Relaxed structures from a DFT study of the reaction Si3H8* + F* → SiH3SiH2SiH2* + HF* on Si-terminated C54-TiSi2(111) precovered with 13.2 F per nm²

They can include metastable forms and reference structures, such as a clean host or a free molecule. Learned potentials proposed many of the starting structures, and made any amorphous part.

A slab (F18Si48Ti24), relaxed in rev-vdW-DF2 with the first 30 atoms held:
90
Lattice="11.8869 0 0 -3.2621 11.4608 0 0 0 27.5" pbc="T T F"
Si 0.07 2.651 6
Si 6.014 2.651 6
Si 2.945 6.471 6
Si 8.889 6.471 6
Si -0.123 10.292 6
Si 5.82 10.292 6
Si 3.042 1.896 6.934
Si 8.986 1.896 6.934
Si -0.026 5.716 6.934
Si 5.917 5.716 6.934
Si 2.849 9.536 6.934
Si 8.792 9.536 6.934
Ti 5.072 0.384 7.256
Ti 11.016 0.384 7.256
Ti 2.004 4.204 7.256
Ti 7.947 4.204 7.256
Ti -1.065 8.024 7.256
Ti 4.879 8.024 7.256
Ti -0.968 3.448 8.19
Ti 4.975 3.448 8.19
Ti 1.907 7.269 8.19
Ti 7.85 7.269 8.19
Ti -1.162 11.089 8.19
Ti 4.782 11.089 8.19
Si 1.062 1.936 8.512
Si 7.005 1.936 8.512
Si 3.937 5.757 8.512
Si 9.88 5.757 8.512
Si 0.868 9.577 8.512
Si 6.812 9.577 8.512
Si 4.001 1.208 9.44
Si 9.923 1.199 9.42
Si 0.92 5.019 9.418
Si 6.876 5.047 9.446
Si 3.821 8.811 9.415
Si -2.145 8.878 9.395
Si 8.835 3.484 9.632
Si 2.684 11.064 9.644
Si -0.224 7.301 9.655
Si 5.799 7.278 9.733
Si 8.636 11.14 9.673
Si 2.892 3.468 9.752
Si 5.872 2.682 10.471
Si 2.939 6.49 10.704
Si 8.885 6.526 10.69
Si -0.179 10.322 10.709
Si 5.808 10.323 10.716
Si 0.037 2.695 10.756
Ti 7.879 1.13 10.983
Ti 2.004 1.161 11.044
Ti -1.038 4.966 11.016
Ti 1.818 8.781 10.968
Ti 7.767 8.813 10.992
Ti 4.904 4.945 11.191
Ti 7.85 4.262 11.837
Si 3.715 10.331 11.835
Ti 4.976 0.327 11.914
Ti 10.851 0.385 11.935
Si 9.734 2.687 11.854
Si 0.897 6.608 11.921
Ti 1.867 4.215 12.003
Ti -1.224 8.002 12.003
Ti 4.74 7.974 11.976
Si -2.201 10.392 11.987
Si 6.893 6.566 12.053
Si 3.851 2.561 12.398
Si 6.321 2.45 12.754
Si 1.3 1.616 13.445
F -0.984 4.841 13.437
F 1.434 5.836 13.363
Si 7.114 9.274 13.391
F -1.639 9.621 13.415
Si 1.548 9.213 13.503
Si 9.318 5.349 13.645
F -0.362 1.476 13.722
Si 4.509 5.459 13.749
F 9.803 6.997 13.655
F 3.981 7.072 13.731
F 1.088 10.862 13.709
F 6.899 10.92 13.748
F 1.277 3.273 13.824
F 5.519 8.936 13.787
F 3.766 2.507 14.062
F 0.38 8.445 14.33
F 2.741 9.223 14.58
F 5.818 5.568 14.691
F 7.846 8.788 14.724
F 1.786 0.905 14.787
F 3.417 4.92 14.79
F 9.087 5.134 15.208
